{"formula": "one added water molecule (whole or as two hydroxyls) in amorphous Ga-Zn oxide (Ga:Zn = 1:5)", "case": "mean of void-adjacent sites", "xc": "HISS", "remark": "a learned potential made the glass; not checked against measurements, and a related check on crystals missed", "energy of the dissociated state (two OH groups) relative to the molecular state [eV]": -0.77}
{"formula": "restructured bare (0001)-oriented beta-Si₃N₄ surface after exchanging 2.7 × 10¹⁴ N atoms/cm² for 3 Cl apiece", "case": "simulation cell with a 1.50 nm² cross-section parallel to the surface", "xc": "r2SCAN+rVV10", "remark": "a rebuilt layer, which a real surface needn't reach", "q_Cl from Bader charge analysis, averaged over added Cl with 1 Si in the first coordination shell [e]": -0.77, "average Cl–Si bond length of added Cl bonded to 1 Si [angstrom]": 2.025}
{"formula": "isolated slab with 10 metal-atom layers built from bulk ferroelectric Pca21 HfO₂ in the (110) orientation", "case": "uncapped clean surfaces, c-axis polar", "xc": "r2SCAN+rVV10", "remark": "not checked against measurements", "longitudinal surface stress along the 5.04 Å edge of the surface cell (negative if compressive) [N/m]": -2.71, "τ_⊥ (surface stress normal to the 5.04 Å cell edge, tension positive) [N/m]": 0.77, "shear surface stress abs(f_12) (axis 1 along the 5.04 Å lattice vector) [N/m]": 0.01}
{"formula": "the gas-phase ligand exchange Rh(CH2CHCH2)3 + AlH(CH3)2 → RhH(CH2CHCH2)2 + Al(CH2CHCH2)(CH3)2", "xc": "r2SCAN-D4//ωB97X-D3(BJ)", "remark": "not checked against measurements", "relative enthalpy ΔH of the singlet TS in step 1 of 2 at 298 K (separated reactants as zero) [kJ mol⁻¹]": 2.2}
{"formula": "monoclinic HfO₂, space group P21/c, with Y on 6.25% and Nb on 6.25% of cation sites", "case": "film constrained in plane to the (001) net of the polar phase, biaxially strained by -2%, own lowest-energy orientation, alloy modeled by one Hf₂₈Y₂Nb₂O₆₄ SQS", "xc": "DFT (PBEsol)", "remark": "not checked against measurements", "pseudocubic lattice parameter, shortest axis [angstrom]": 4.929, "length of the middle pseudocubic axis [angstrom]": 5.131, "longest pseudocubic lattice constant [angstrom]": 5.357}
{"formula": "amorphous InGaZnO4 of low density (5.24 g/cm³)", "case": "In atom (with a share of the trapped electrons; neighbours O at 2.06, 2.14 and 2.17 Å; nearest metal In at 2.84 Å; 1.57 Å from the defect) at an O vacancy holding one H (charge -1; as H on metal; the missing O was bonded to 2 In and 1 Zn; nearest metals In at 1.6 Å, In at 1.8 Å, Zn at 2.2 Å, Zn at 2.6 Å and In at 3.4 Å)", "xc": "r2SCAN ΔSCF", "remark": "not checked against measurements; a learned potential made the glass; metals trap two of the electrons, and in HSE06 such forms are almost never as stable as charge +1; without the cell's charged background, about 0.2 eV higher per unit of positive charge", "In 3d core-level binding energy shift relative to the In average in the defect-free film [eV]": -0.46}
{"formula": "amorphous mixed oxide of indium, gallium and zinc in the atomic proportions 4:2:3", "case": "In atom (bonded to 5 O; to 6 O without the defect; 2.56 Å from the defect) at an O vacancy (charge +2; the missing O was bonded to 2 In, 1 Ga and 1 Zn; nearest metals Zn at 1.8 Å, Ga at 2.5 Å, In at 2.6 Å, In at 2.7 Å and Zn at 3.5 Å)", "xc": "DFT (r2SCAN)", "remark": "such values missed their lab check, which had only other elements; a learned potential made the glass; the structure isn't a minimum in HSE06", "quadrupole coupling constant C_Q of ¹¹⁵In [MHz]": -207, "quadrupole asymmetry parameter η": 0.76}
{"formula": "gas-phase oxidative addition CoCp(CO) + HCl → CoHCpCl(CO)", "xc": "ωB97X-D3(BJ)", "remark": "a species has a lower, rearranged form", "Cl–H distance in the product (broken bond) [angstrom]": 2.57, "Mayer bond order between the formerly bonded Cl and H atoms in the product": 0.02, "r(Co–Cl) for the bond formed in the product [angstrom]": 2.20, "Mayer bond index for the Co-Cl bond formed in the product": 0.93, "r(Co–H) for the bond formed in the product [angstrom]": 1.44, "Mayer bond index for the Co-H bond formed in the product": 0.82}
{"formula": "amorphous In-Zn-O with In:Zn = 1:2", "case": "O atom (bonded to 1 In and 3 Zn; 3.69 Å from the defect) at interstitial H (charge +1; as a hydroxyl; nearest metals Zn at 2.4 Å, Zn at 2.6 Å, Zn at 2.6 Å, Zn at 2.6 Å and Zn at 2.7 Å)", "xc": "DFT (r2SCAN)", "remark": "not checked against measurements; a learned potential made the glass; the structure isn't a minimum in HSE06; without the cell's charged background, about 0.2 eV higher per unit of positive charge; with the core hole its sign may differ", "initial-state O 1s binding energy relative to the average for oxygen in the defect-free film [eV]": 0.17, "initial-state chemical shift of the O 1s XPS binding energy from the same atom's defect-free value [eV]": 0.04}
{"formula": "CH3CH(CH)NCHCH adsorbed on Ni/Si-terminated NiSi(010) (axes b < a < c)", "xc": "r2SCAN+rVV10//rev-vdW-DF2", "remark": "the same calculation in rev-vdW-DF2 missed its lab check", "ΔE_form with CH₄, NH₃ and H₂ gases as the energy reference [eV]": 4.42}
{"formula": "cyclo[CH₂CH₂CH₂CH₂CH]* on Rh(211)", "xc": "r2SCAN+rVV10//rev-vdW-DF2", "remark": "the same calculation in rev-vdW-DF2 missed its lab check; the slab's lower magnetic state isn't used", "formation energy with CH₄(g) and H₂(g) as reference states [eV]": 3.14}
{"formula": "uncovered (111) face of iridium", "case": "N atom (in C9H17N2Zr; bonded to 2 C and Zr, and to Ir of the surface; one of 2 alike) of reacted ZrCp(NMe2)3 (split into C9H17N2Zr (on Ir) and C2H6N (on Ir)), adsorption density 0.98 nm⁻²", "xc": "r2SCAN ΔSCF on r2SCAN+rVV10 geometries", "remark": "its lab check passed, but had no case like this; other products may be lower", "N 1s core-level binding energy relative to E_F (calibrated against one experimental peak) [eV]": 398.64}
{"formula": "NH₂/NH₃-terminated GaN(0001) (3:1 ratio, all surface Ga atoms capped)", "case": "band of the less bonded N-H stretch of hydrogen-bonded NH2 bonded to Ga (3 modes per cell), cell covering 1.0 square nanometres", "xc": "r2SCAN+rVV10", "remark": "the slab has an unscreened polarization field", "intensity-weighted harmonic frequency ΣI_iω_i/ΣI_i [cm-1]": 3481, "harmonic frequency of the deuterated isotopologue (D replacing H) [cm-1]": 2549}
{"formula": "the gas-phase dissociative electron attachment e⁻ + CF3OO → CF3⁻ + O2", "case": "parent molecule: trifluoromethylperoxyl radical", "xc": "CCSD(T)//ωB97X-D3(BJ)", "remark": "not checked against measurements", "thermodynamic threshold energy at 0 K [eV]": -0.09}
{"formula": "ZB GaAs", "case": "vacancy–H complex (v_Ga–Hᵢ), charge -1, spin 1/2, about Cs symmetry, nucleus: As with 4 Ga at 2.45 to 2.47 Å, 4.15 Å from the atom with the most spin, mean of 2 alike", "xc": "r2SCAN on HSE06 geometries", "remark": "probably depends on the cell's size; the isotropic part lacks core polarization; in a test radical the isotropic part was over 25% off the all-electron value", "Fermi contact hyperfine constant of ⁷⁵As [MHz]": 8.70, "b(⁷⁵As) (anisotropic hf term, A∥ = a + 2b) [MHz]": 9.30}
{"formula": "t-phase Hf₀.₅Zr₀.₅O₂ (P42/nmc) with 18.8% Er (cation-site basis) and 4.69% compensating O vacancies (O-site basis)", "case": "fully relaxed, single Hf₁₃Zr₁₃Er₆O₆₁ SQS", "xc": "DFT (PBEsol)", "remark": "the same calculation in r2SCAN+rVV10 missed its lab check; the polar phase is strongly distorted; a more distorted form of the stress-free polar phase is lower; the tetragonal cell is distorted, and is tetragonal only on average; nearer to cubic than to tetragonal", "energy relative to the polar o-phase (Pca2_1) [meV per formula unit]": -65.8}
{"formula": "Si(001)-2×1 with adsorbed H on all spectator sites", "case": "band of the twist of GeH2 bonded to two Si (mixed with the wag of GeH2 bonded to two Si; one mode per cell) at the reacting site before the step Cl* + H* → HCl(g) (with both atoms from the first of two neighbouring top atoms that aren't dimerised (SiH-Cl and GeH-H); each site atom also has an outer H), cell covering 2.4 square nanometres", "xc": "DFT (PBEsol)", "vibrational frequency in the harmonic approximation [cm-1]": 556}
{"formula": "amorphous In-Zn-O with In:Zn = 5:1", "case": "O atom (bonded to 3 In and 1 Zn; to 4 In and 1 Zn without the defect; 3.24 Å from the defect) at an O vacancy holding one H (charge +1; as H on metal; the missing O was bonded to 4 In; nearest metals In at 2.0 Å, In at 2.2 Å, In at 2.8 Å, In at 3.0 Å and In at 3.6 Å)", "xc": "DFT (r2SCAN)", "remark": "not checked against measurements; a learned potential made the glass; without the cell's charged background, about 0.2 eV higher per unit of positive charge; with the core hole its sign may differ", "initial-state O 1s binding energy relative to the average for oxygen in the defect-free film [eV]": -0.23, "initial-state chemical shift of the O 1s XPS binding energy from the same atom's defect-free value [eV]": -0.06}
{"formula": "Ge", "sg": "Fd-3m, No. 227", "case": "Ge-site C at the (111) ESF, net charge 0 e", "xc": "HSE06 on r2SCAN geometries (VASP)", "remark": "not checked against measurements", "ΔE_seg (site adjacent to the fault plane, nearest position, negative = segregation favored) [eV]": -0.002, "E_seg at the most stable site near the fault, negative for binding [eV]": -0.009}
{"formula": "cubic perovskite TiSrO₃", "case": "Hf on the Ti site", "xc": "DD-RSH-CAM", "remark": "this charge state isn't settled", "shortest Hf–O bond length, q = +2 [angstrom]": 1.94, "off-center distance of the Hf dopant, charge state +2 [angstrom]": 0.21, "shortest Hf–O bond length, q = +1 [angstrom]": 2.04, "off-center distance of the Hf dopant, charge state +1 [angstrom]": 0.03, "shortest Hf–O bond length, q = 0 [angstrom]": 2.04, "off-center distance of the Hf dopant, charge state 0 [angstrom]": 0.00}
{"formula": "interstitial H in a stack of amorphous HfO2 between W(110) electrodes", "case": "1.6 Å from the electrode's outer plane at interface 1, 8.8×10¹³ per cm²", "xc": "DFT (PBEsol)", "remark": "one site in one model; only its sign was checked against measurements", "ΔΦ_e, positive for increasing effective work function [eV]": 0.02}
{"formula": "α-cristobalite SiO₂(101) surface with 4.9 Si-CH₃ groups per nm²", "case": "surface Si atom (bonded to 3 O, and to F of the adsorbate; 2.3 Å below the adsorbate-free surface's top heavy atom) beside reacted ClF3 (split into ClF (with no bond to the surface), CH3F (with CH3 from the slab, with no bond to the surface) and F (on Si)), adsorption density 0.61 nm⁻²", "xc": "r2SCAN+rVV10", "remark": "other products may be lower", "interatomic distance between bonded Si and O atoms [angstrom]": 1.60, "substrate–adsorbate bond distance d(Si–F) [angstrom]": 1.61}
{"formula": "gaseous PtBr2", "case": "name: platinum dibromide", "xc": "ωB97M-V//ωB97X-D3(BJ)", "multiplicity of the electronic ground state": 3}
{"formula": "dissociation of adsorbed Al(C₂H₅)Br₂ into adsorbed AlBr₂ and C₂H₅ on the Al-terminated Al₃Ta(110) surface", "xc": "harmonic transition-state theory on RPBE//rev-vdW-DF2", "remark": "the saddle is mainly another motion than the bond's breaking", "base-10 logarithm of the forward reaction rate constant in s⁻¹ at 200 °C": 4.7, "base-10 logarithm of the forward reaction rate constant in s⁻¹ at 300 °C": 6.0, "base-10 logarithm of the forward reaction rate constant in s⁻¹ at 400 °C": 6.9, "log10 of the backward rate constant in site⁻¹ s⁻¹ at 300 °C and unit coverages": 9.3, "log₁₀ of the surface reaction probability per collision from the gas phase at 300 °C": -2.0}